Calculated properties

rev-vdW-DF2 predicts that O* on Rh(100) has a d_min(O–Rh), adsorbate O to surface Rh of 2.13 Å.